DFT results

SrZrTe6, sheet; PBEsol; lattice parameter a: 4.295 Å; avg. NN distance rNN: 3.064 Å; height difference Δz between the highest and lowest atoms: 9.159 Å; shortest bond length from Zr to its first coordination sphere: 2.945 Å; longest Zr–neighbour distance in the first coordination sphere: 3.178 Å